Compound, Space group, System, Theory, Remark, Result
OH-terminated amorphous SiO2 (4.1 OH nm⁻²), -, "surface O atom (bonded to Si, and to Mg of the adsorbate; 2.0 Å below the adsorbate-free surface's top heavy atom) beside the adsorbed product of the step O-H* + O-Mg(C5H5)* → (O)2Mg* + CpH (earlier: MgCp2 binds at O-H and loses Cp as CpH), 0.69 nm⁻² coverage", HSE06 ΔSCF on r2SCAN+rVV10 geometries, "its lab check passed, but had no case like this; one small patch, and a learned potential made the glass; the surface is metastable, as it has a lower form; the product may have lower forms", binding energy E_b of the oxygen 1s level with respect to the vacuum level of the surface without adsorbates (calibrated to one measured line) 535.88 eV; O 1s binding energy shift relative to the substrate peak -2.29 eV
"Si(110), with one H on each top Si atom", -, "O atom (in C5H9O2; bonded to H and C; donating an H bond to O) of reacted acetylacetone (enol) (turned into C5H9O2 (with H from the slab, on Si)), coverage 0.80 per nm²", r2SCAN+rVV10, other products may be lower, bond distance R(O–H) 0.97 Å; bond distance R(O–C) 1.36 Å; hydrogen-bond distance from the donated H to the O acceptor 2.02 Å; height relative to the topmost heavy atom of the surface before adsorption 3.0 Å
amorphous InGaZnO4, -, "O atom (bonded to 1 In and 3 Zn; 3.53 Å from the defect) at an O vacancy holding one H (charge -1; as H on metal; the missing O was bonded to 3 In and 1 Zn; nearest metals Zn at 1.6 Å, In at 2.0 Å, In at 2.3 Å, In at 2.5 Å and Ga at 3.6 Å)", r2SCAN meta-GGA, "such values missed their lab check; a learned potential made the glass; metals trap two of the electrons, and in HSE06 such forms are almost never as stable as charge +1", ¹⁷O quadrupolar coupling constant C_Q 3.11 MHz; quadrupolar asymmetry parameter η_Q 0.61
single Mo adatom on Ru(0001) with Ag in a quarter of its top layer, -, -, r2SCAN+rVV10, this method missed its lab check on metal adatoms; the slab's magnetism may be an artefact; the added element's arrangement is assumed, adsorption energy referenced to the isolated gas-phase atom (negative if bound) -5.357 eV
OH-terminated amorphous HfO2 (6.7 OH nm⁻²), -, "O atom (in ClMoO2; bonded to Mo) of the adsorbed product of the step O-H* + MoO2Cl2 → O-MoO2Cl* + HCl, 0.84 nm⁻² coverage", PBEsol ΔSCF on r2SCAN+rVV10 geometries, "not checked against measurements; one small patch, and a learned potential made the glass; the product may have lower forms", O 1s core-electron binding energy shift (ΔCEBE) relative to O bound to Mo in an isolated MoO2Cl2 molecule -3.08 eV
reaction MoO2(acac)2(g) + 1/6 O3(g) → Mo(s) + 7/2 CH3CHO(g) + 3 CO(g), -, acac: acetylacetonate, ωB97M-V with measured sublimation enthalpies, this method missed its lab check, 298 K reaction enthalpy 2.35 eV
elementary step TiCl4(ads) + H(ads) → TiCl3(ads) + HCl(ads) on the Al-terminated (110) surface of Al3Ti, -, -, r2SCAN+rVV10//rev-vdW-DF2, the same calculation in rev-vdW-DF2 missed its lab check; may include the slab's own magnetism, E_a relative to separately adsorbed reactants 1.83 eV
the reaction chain-C6* → 2 CCC* on Si-terminated TaSi2(10-12), -, chain-C6: a chain of bare carbon atoms, optB88-vdW//rev-vdW-DF2, the same calculation in rev-vdW-DF2 missed its lab check; the surface itself rearranges; a much lower path may exist, E_a from the adsorbed reactant 1.61 eV
β-Si3N4(0001) with 6.0 OH/nm² and 6.0 NH/nm², -, "reaction N-H* + Hf(OiPr)4 → N-Hf(OiPr)3* + iPrOH (Hf(OiPr)4 = tetraisopropoxohafnium), A = 1.50 nm² per cell", rev-vdW-DF2//r2SCAN+rVV10, r2SCAN+rVV10 missed its lab check on barriers; a lower path may exist; the slab has a lower form, "E_TS − E_IS, with the adsorbed state as initial state (IS) 1.16 eV; energy of the transition state with respect to the separated reactants -0.25 eV"
amorphous indium gallium zinc oxide with an atomic ratio of In:Ga:Zn = 1:2:1, -, "O atom (bonded to 1 In, 1 Ga and 1 Zn at 1.82 to 2.20 Å), quenched structure 2, no defects", LAK on r2SCAN geometries, such values missed their lab check; a learned potential made the glass, ¹⁷O quadrupolar coupling constant C_Q 4.94 MHz
2H-MoS2, P63/mmc, "Mn on Mo's site, in the growth that favours it most, with chemical potentials relative to the elements of -2.13 eV for Mn and -2.57 eV for Mo", r2SCAN+rVV10 with HSE06 band edges, not checked against measurements, E_form at the VBM (q = 0) 1.68 eV; E_form at the VBM (q = -1) 2.53 eV; E_form at the VBM (q = -2) 3.93 eV; defect formation energy E^f for a mid-gap Fermi level 1.68 eV
unsupported (101) nanosheet comprising 6 cationic layers of t-HfO2 (P42/nmc), -, "indexed on a 3.6 × 3.6 × 5.2 Å cell, 1×2 cell, bare, doped with 2 Al for Hf and 1 O vacancy per 89 Å² cell, dopants in the second cation layer", r2SCAN on r2SCAN+rVV10 geometries, the same calculation in r2SCAN+rVV10 missed its lab check; the doped film is only metastable; the doped film is only metastable with the dopants in the middle, solute segregation energy E_segr from the film's mid-thickness (negative for favourable segregation) -0.596 eV per Al